Simulation summary

- (110)-oriented Al2Ni6Zr3 surface [#229], without spin polarization: DFT (r2SCAN) surface energy 2.07 J/m²
- (210)-oriented WTaB2 surface [#11]: DFT (r2SCAN) surface energy 2.65 J/m²
- Cd2Al2O5 [Ima2], (301) surface: DFT (r2SCAN) (remark: may be polar) surface energy 1.32 J/m²
- (2-1-13)-oriented ZrLi2TeO6 surface [#146]: DFT (r2SCAN) surface energy 1.44 J/m²
- (11-20)-oriented Sn4Ir surface [#152]: DFT (r2SCAN) surface energy 0.79 J/m²
- (103)-oriented ordered Hf0.5Zr0.5O2 surface [#115]: DFT (r2SCAN) surface energy 1.44 J/m²
- Rb3AuSe2 [R-3c], (10-11) surface: r2SCAN+rVV10 surface energy 0.38 J/m²
- (001)-oriented InYS2 surface [#12]: r2SCAN+rVV10 surface energy 0.27 J/m²
- (11-2)-oriented Ti2NiS4 surface [#12]: DFT (r2SCAN) surface energy 0.54 J/m²
- Rb2Au [P-3m1], (01-12) surface: r2SCAN+rVV10 surface energy 0.16 J/m²
- (301)-oriented Cu3S2 surface [#113]: DFT (r2SCAN) surface energy 0.47 J/m²
- (010)-oriented Sc3As2S surface [#71]: DFT (r2SCAN) surface energy 0.70 J/m²
- (10-12)-oriented SnNiLi surface [#194], without spin polarization: DFT (r2SCAN) surface energy 0.88 J/m²
- (21-30)-oriented NiAs-type magnesium telluride surface [#194]: r2SCAN+rVV10 surface energy 0.60 J/m²
- (21-30)-oriented NiAs-type nickel bismuthide surface, without spin polarization: DFT (r2SCAN) surface energy 0.71 J/m²
- (01-18)-oriented Zr4HgN3 surface [#160]: DFT (r2SCAN) surface energy 1.63 J/m²
- (20-1)-oriented Ti2La2Si2O11 surface [#14]: DFT (r2SCAN) surface energy 0.92 J/m²
- (110)-oriented ordered Mg0.25Cd0.75Se surface [#215]: r2SCAN+rVV10 surface energy 0.52 J/m²
- (021)-oriented Ni2MoTa3 surface [#42], without spin polarization: DFT (r2SCAN) surface energy 3.07 J/m²
- (001)-oriented Mg9Sb2Te6 surface [#111]: r2SCAN+rVV10 surface energy 0.49 J/m²
- (110)-oriented SnHg7As4I6 surface [#198]: r2SCAN+rVV10 (remark: perhaps lowered by a distortion) surface energy 0.41 J/m²
- (2-1-13)-oriented SnGe6 surface [#148]: r2SCAN+rVV10 surface energy 1.19 J/m²
- (001)-oriented Au3Y surface [#59]: DFT (r2SCAN) surface energy 0.97 J/m²
- (010)-oriented PbNi11Zr36N12 surface [#25], without spin polarization: DFT (r2SCAN) surface energy 2.04 J/m²
- CsPb26HSe26 [Fm-3m], (100) surface: DFT (r2SCAN) surface energy 0.19 J/m²
- (0001)-oriented TaSc2S6 surface [#148]: vdW-DF-cx surface energy 0.22 J/m²
- (100)-oriented ordered Mg0.8Zn0.2O surface [#15]: r2SCAN+rVV10 surface energy 1.21 J/m²
- (310)-oriented SnIn4Hf2 surface [#127]: DFT-PBEsol surface energy 1.13 J/m²
- (100)-oriented V2Hf2O9 surface [#64]: DFT (r2SCAN) surface energy 0.47 J/m²
- (110)-oriented Y4Sb3O surface [#129]: DFT-PBEsol surface energy 0.77 J/m²
- Pt4Zn [I4/m], (121) surface: DFT (r2SCAN) surface energy 1.50 J/m²
- (10-13)-oriented AlRuThH2 surface [#194]: DFT (r2SCAN) surface energy 1.33 J/m²